Within r2SCAN with HSE06 band edges, a H interstitial defect in alpha-triphosphorus pentanitride in C2/c (growth conditions most conducive to defect formation) is found to have a formation energy with Fermi level at valence band top (charge +1) of -1.02 eV and a formation energy with Fermi level at valence band top (charge -1) of 4.01 eV.

Within r²SCAN, a (011) slab of SrCuO<sub>2</sub>(O<sub>2</sub>) in P-1 (O termination above SrO) is found to have a surface energy of 0.38 J/m2.

CaNi<sub>4</sub>O<sub>8</sub> (01-12) in R-3m (O termination above O and 2 Ni and, on the other side, 2 O termination above CaNi<sub>2</sub>) was studied in r2SCAN+U, where its mean surface energy equals 0.92 J/m², its empty surface states below conduction bottom equals 0.33 eV and its mean tensile surface stress averaged over directions equals 2.0 N/m.

Within r²SCAN, a (001) slab of Ge2NdRu2 in I4/mmm (a half layer of Nd termination above Ge) is found to have a work function of 2.41 eV.

Within r²SCAN, ScMn<sub>6</sub>Sn<sub>6</sub> (10-10) in P6/mmm (2 Sn termination above 4 Mn and, on the other side, ScMn<sub>2</sub>Sn<sub>2</sub> termination above 2 Sn) is found to have a mean surface energy of 0.94 J/m² and a mean tensile surface stress averaged over directions of 0.7 N/m.

Within r2SCAN with HSE06 band edges, Zr substituting for Y in CaY<sub>2</sub>S<sub>4</sub> in Pnma (Wyckoff site 4c, atomic coordinates 0.35, 0.25, 0.3) (remark: further charges may be stable) is found to have an emission width at 300 K (hole capture at charge 0) of 0.36 eV.

O on As's site in CaAl2Si2-type BaMg2As2 in P-3m1 was studied in r2SCAN+rVV10 with HSE06 band edges, where its zero phonon line (hole capture at charge 0) equals 1.44 eV, its relaxation energy (hole capture at charge 0) equals 0.29 eV, its mean phonon energy (hole capture at charge 0) equals 37 meV, its lower bound on the Huang Rhys factor (hole capture at charge 0) equals 7.9, its classical barrier to nonradiative capture (hole capture at charge 0) equals 1.12 eV and its emission peak if radiative (hole capture at charge 0) equals 1.15 eV.

Within HSE, the (201) surface of Sr3ZnO4 in Cmmm (ending in O over Sr3ZnO2, from the bulk band edges) is found to have an ionization energy of 5.14 eV.

Within HSE, Cl on O's site in ilmenite-type ZnSnO3 in R-3 is found to have a transition level above valence band (+1/0) of 3.34 eV and a transition level below conduction band (+1/0) of 0.02 eV.

TaRu<sub>3</sub> (110) in Pm-3m (TaRu termination above 2 Ru and, on the other side, 2 Ru termination above TaRu) was studied in r²SCAN, where its mean surface energy equals 2.80 J/m² and its mean tensile surface stress averaged over directions equals 2.2 N/m.

Ba<sub>2</sub>MgMoO<sub>6</sub> in Fm-3m was studied in r2SCAN with HSE06 band edges (remark: only lower bounds), where its p type limit above valence band equals 1.54 eV and its n type limit below conduction band equals -0.77 eV.

A randomly mixed alloy of GaSb<sub>0.622</sub>P<sub>0.378</sub> in F-43m was studied in r2SCAN+rVV10, where its mixing energy equals 50.8 meV/atom, its interaction parameter equals 0.432 eV per shared site, its density equals 5.22 g/cm³ and its volume above Vegard's law equals -0.3 %.

Within r2SCAN+rVV10 with HSE06 band edges, interstitial P in In7AlP8 in F-43m is found to have a transition level above valence band (0/-1) of 1.33 eV and a transition level below conduction band (0/-1) of 0.37 eV.

P as a dilute alloying solute in Y<sub>5</sub>Ge<sub>3</sub> in P6<sub>3</sub>/mcm was studied in r²SCAN (remark: it replaces Ge), where its heat of solution at saturation equals 0.42 eV and its change of volume equals -6.5 Å³ per solute atom.

A missing F atom in BaGaF<sub>5</sub> in P2<sub>1</sub>2<sub>1</sub>2<sub>1</sub> (4a site (0.12, 0.65, 0.17), most favorable growth conditions for the defect) was studied in r2SCAN with HSE06 band edges (remark: further charges may be stable), where its formation energy with Fermi level in mid gap equals -0.46 eV.

SrCa<sub>3</sub>Cu (100) in P2<sub>1</sub>/m (Sr termination above Ca) was studied in r²SCAN, where its tensile surface stress averaged over directions equals -0.1 N/m.